Computed values

SOGGA gives V$_{Zr}^{×}$ (next to 12 Co and 4 Zr) in monoclinic Zr$_3$Co$_8$Ni in Cm (supercell of 36 atoms) a density of states within about 0.4 eV of the Fermi level of 1.352 states/eV per atom, a spin polarisation near the Fermi level of -53.35 %, a net spin moment of the cell of 25.86 μB and a largest spin moment on one atom of 1.347 μB.

r2SCAN+SOC gives Nb$_{Hf}$ in tetragonal Hf$_2$TiTaN in P4/mmm (1 in every 12 substituted) a density of states within about 0.4 eV of the Fermi level of 0.653 states/eV per atom.

r2SCAN predicts that In$_{Sc}$ (next to 3 C) in rhombohedral Sc$_8$C$_3$O in R$\bar{3}$m (1 in every 16 substituted) has a density of states within about 0.4 eV of the Fermi level of 0.626 states/eV per atom.

PBEsol+SOC gives Pb$_{Ge}$ (6-fold site) in monoclinic U$_3$Cu$_4$Ge$_4$ in C2/m (1 in every 12 substituted) a density of states within about 0.4 eV of the Fermi level of 1.505 states/eV per atom, a net spin moment of the cell of 18.66 μB, a largest spin moment on one atom of 1.916 μB and a largest orbital moment on one atom, in size of 2.374 μB.

HSE06 predicts that Sc$_{Nb}$ in tetragonal NbW$_6$Mo in P4/mmm (1 in every 4 substituted) has a density of states within about 0.4 eV of the Fermi level of 0.328 states/eV per atom.

r2SCAN predicts that C$_{B}$ in hexagonal CaBSi in P$\bar{6}$m2 (x_C = 12.5%) has a density of states within about 0.4 eV of the Fermi level of 0.308 states/eV per atom.

HSE06 gives N$_{B}$ in orthorhombic Pd$_2$B in Pnnm (1 in every 8 substituted) a density of states within about 0.4 eV of the Fermi level of 0.202 states/eV per atom.

HSE06 predicts that Cu$_{Ge}$ in tetragonal WGe$_2$ in I4/mmm (1 in every 18 substituted) has a density of states within about 0.4 eV of the Fermi level of 0.254 states/eV per atom.

PBEsol predicts that MgSc5Cu3Ni3 in Imm2 has a density of states within about 0.4 eV of the Fermi level of 0.658 states/eV per atom and an energy of mixing from MgSc5Cu6 and MgSc5Ni6 in the Immm structure of -0.495 meV/atom.

r2SCAN-L predicts that triclinic NbWS$_4$ in P1 has a density of states within about 0.4 eV of the Fermi level of 0.458 states/eV per atom.

r2SCAN+D3(BJ)-ATM gives a neutral O interstitial in V3Pd2 in I4/mmm (25-atom cell) a density of states within about 0.4 eV of the Fermi level of 0.811 states/eV per atom.

r2SCAN gives V$_{Na}^{×}$ in tetragonal NaPoSe$_2$ in I4$_1$/amd (supercell of 32 atoms) a density of states within about 0.4 eV of the Fermi level of 0.196 states/eV per atom.